Calculated properties

HfSiO₄/IrTl interface
functional: r²SCAN with HSE06 band edges
remark: a learned potential made the glass; doubtful
hole barrier: 4.81 eV

TiV on amorphous Al2O3
functional: r²SCAN with HSE06 band edges
remark: a learned potential made the glass; doubtful
hole barrier: 4.68 eV